First-principles data

PET-MAD-S 1.6 (machine-learned potential) predicts that LaAuGa2 (R-3m, rhombohedral) (+3% biaxial strain parallel to (0001), zero out-of-plane strain) has an E(ε) − E(0) of 25.75 meV per atom and an average in-plane stress (tensile positive) of 5.945 GPa.
HSEsol+SOC predicts that Nb4PdIn (P2/m) has an atomic volume of 17 Å³/atom.